Calculated properties

Compound, Space group, Case, Method, Remark, Result, observed
A15 Mo3Ga, Pm-3n, "Ge substituting for Ga, 1 in 8", DFT-PBEsol, -, "unit-cell edge length a 4.914 Å; ⟨dNN⟩ (dopant site, 12-fold coordination) 2.746 Å; atomic volume change ΔΩ/Ω0 -0.031 %", -
Ti2Hf2CN, "Pm, #6", "vanadium replacing Hf (next to 2 C and 1 N), 25% V doping", DFT (LDA), -, electronic density of states near the Fermi level (within about 0.4 eV) 0.555 states/eV per atom, -
TiNiCuZn, P4mm, "(110) surface, 6.5 Å film", DFT-PBE, -, average nearest-neighbor distance ⟨dNN⟩ 2.491 Å; extent of the slab's atomic coordinates along the surface normal 4.403 Å; minimum interatomic distance 2.385 Å, -
B27 iron monoboride, -, "(001) slab, 7.9-Å-thick slab", DFT-PBEsol, -, average nearest-neighbor distance ⟨dNN⟩ 1.910 Å; extent of the slab's atomic coordinates along the surface normal 6.939 Å; minimum interatomic distance 1.679 Å, -
rock-salt TiN, Fm-3m, "(001) surface, 10.6 Å film", rev-vdW-DF2, -, work function Φ 3.23 eV, TiN (Fm-3m): work function 3.74 eV
BiSnSbSe4, "R3m, #160", "two-dimensional structure, 1-layer-thick film", rev-vdW-DF2, doubtful, electron affinity (EA) 5.19 eV, -
kesterite ZnAg2SiSe4, -, -, MACE-MPA-0 (machine-learned potential), without LO-TO splitting, highest optical phonon frequency at Γ 360 cm⁻¹, -
wurtzite Si0.5Ge0.5, -, "(11-20) slab, H-capped slab of thickness 9.8 Å", DFT-PBEsol, -, calculated Eg 1.25 eV, "Si0.5Ge0.5 (alloy, amorphous): optical gap 1.45 eV (film, hydrogenated a-Si,Ge:H, about 50 at.% Ge, glow discharge, Tauc plot)"
MoN, P63/mmc, "Nb substituting for Mo (site 2 of 2), 1 in 16", WC, -, electronic density of states near the Fermi level (within about 0.4 eV) 0.430 states/eV per atom, -
cadmium tin antimonide CdSnSb2, "P3m1, #156", -, DFT-PBEsol, -, lowest zone-centre optic mode frequency (negative when imaginary) 23.07 cm⁻¹, -
AlGaNAs, "P3m1, #156", "point defect C_{N}, 25% C doping", r2SCAN+rVV10, doubtful, electronic density of states near the Fermi level (within about 0.4 eV) 0.124 states/eV per atom, -
HfZrO4, Pc, -, HSE03, -, calculated Eg 5.33 eV, -
ZnZr2PdIn intermetallic, "Cmmm, #65", -, WC, -, electronic density of states near the Fermi level (within about 0.4 eV) 0.641 states/eV per atom, -
hafnium palladium silicide HfPdSi, "Pnma, #62", "(010) slab, 5.8-Å-thick slab", DFT-PBEsol, -, work function Φ 4.47 eV, -
yttrium scandium indium nitride Y2Sc3InN6, "Pm, #6", "point defect Vac_{N}⁰ (site 6 of 6), simulation box of 36 atoms", DFT-r2SCAN, -, total magnetic moment per cell 0.994 μB; maximum local spin moment 0.069 μB, -
PdPt2Ni12 intermetallic, "C2/m, #12", -, DFT-PBE, -, mean interatomic distance between palladium and its 12 nearest neighbouring atoms 2.638 Å; mean interatomic distance between platinum and its 12 nearest neighbouring atoms 2.634 Å, -
SnSiGe2, Cm, -, DFT-PBEsol, -, G_Hill 29.57 GPa; Young's modulus (Voigt–Reuss–Hill average) 75.91 GPa; mixing enthalpy with respect to Fmm2 SnSi3 and Fmm2 SnGe3 8.021 meV/atom; isotropic Poisson ratio (VRH) 0.284; estimated Vickers hardness (empirical correlation) 4.465 GPa; longitudinal sound speed in the polycrystalline material 4.595 km s⁻¹, -
ordered Sc0.6In0.4N, "C2/m, #12", "point defect Ti_{Sc} (site 1 of 2), 1 in every 9 substituted", PET-OMat-S (machine-learned potential), -, substitutional energy 1.18 eV, -
stishovite (silica), -, "(001) slab, 8.1-Å-thick slab", PBE+D3(BJ), -, electron affinity (EA) 4.41 eV, SiO2 (amorphous): electron affinity 0.9 eV (298 K)
AsP, "R3m, #160", "(11-20) slab, 10.9-Å-thick slab", MACE-MPA-0+D3(BJ) (machine-learned potential), -, specific surface energy 0.77 J m⁻², -
cubic yttrium oxide, "Ia-3, #206", "point defect Mg_{Y} (site 2 of 2), 1 in every 16 substituted", DFT-PBE, -, "unit-cell edge length a 10.62 Å; ⟨dNN⟩ (dopant site, 6-fold coordination) 2.236 Å; atomic volume change ΔΩ/Ω0 -1.132 %", -
Ti3CN2, P-3m1, "Se substituting for N, 1 in 8", WC, doubtful: it includes the strain energy of another functional's geometry, substitutional energy 4.61 eV, -
NbAl12 intermetallic, "Im-3, #204", -, PET-OMAD-S (machine-learned potential), without LO-TO splitting, highest optical phonon frequency at Γ 336 cm⁻¹, -
TiCrCN, "R3m, #160", "point defect W_{Ti}, biaxial ε∥ = +2% on (0001), 14.3% W", DFT-PBEsol, not the ground state, "unit-cell edge length a 3.019 Å; unit-cell parameter c 14.05 Å; ⟨dNN⟩ (dopant site, 6-fold coordination) 2.127 Å; atomic volume change ΔΩ/Ω0 0.459 %", -
ordered SnS1.5Se0.5, "Cm, #8", "two-dimensional structure, 1-layer-thick film", HSE06@PBE, -, calculated direct band gap 1.854 eV, -
Sn3SSe5, Cm, "sheet, 2 layers", DFT (LDA), doubtful, me* 0.31 m₀, -
Y2Al3InN6, C2/m, -, vdW-DF-C09, -, hole effective mass (harmonic mean over directions) 0.470 m₀, -
yttrium nitride, -, "film, in (001) orientation,, thickness ≈ 15 Å, Ti substituted for the outermost Y", DFT (LDA), doubtful, work function Φ 3.85 eV, -
cobalt nickel silicide Co2NiSi6, "P-3m1, #164", "point defect Vac_{Si}⁰ (next to 3 Co, 1 Ni and 6 Si), 36 atoms per supercell, pure elements as reference", SevenNet-l3i5 (machine-learned potential), -, E_form 1.68 eV, -
SnSi4, Cm, "neutral Sn vacancy (site 1 of 2), 30-atom cell, Si-rich", MACE-MPA-0 (machine-learned potential), -, E_form 2.58 eV, -
AlB3N4, P-43m, -, PW91, -, mixing enthalpy with respect to F-43m BN and F-43m AlN 299.7 meV/atom, -
ordered Ge0.5Sn0.5C, "R3m, #160", "(11-20) slab, 5.1-Å-thick slab", WC, doubtful: it includes the strain energy of another functional's geometry, specific surface energy 1.01 J m⁻², -